Calculated properties

Q: What does r2SCAN+U give for V3LiCs2F12 (space group R-3)?
A: The formation energy per atom is -3.23 eV per atom.

Task: estimate the r2SCAN result for IrCoY (space group Imma).
Answer: PDOS(E_F) of yttrium 4d orbitals per eV per atom of Y 0.27, PDOS(E_F) of cobalt 3d orbitals per eV per atom of Co 0.82 and PDOS(E_F) of iridium 5d orbitals per eV per atom of Ir 0.44

Task: estimate the r2SCAN result for CuIn4 (space group P4/mmm).
Answer: Cu 3d orbital occupancy per atom 9.7, centre of gravity of the occupied Cu 3d states with respect to the Fermi energy -3.58 eV, In 5s orbital occupancy per atom 1.2, centre of gravity of the occupied In 5s states with respect to the Fermi energy -5.32 eV, In 5p orbital occupancy per atom 2.0 and centre of gravity of the occupied In 5p states with respect to the Fermi energy -3.17 eV

Q: What does r2SCAN+U+rVV10 give for Mn3Br7Cl (space group P3m1)?
A: The calculated bandgap energy is 0.00 eV.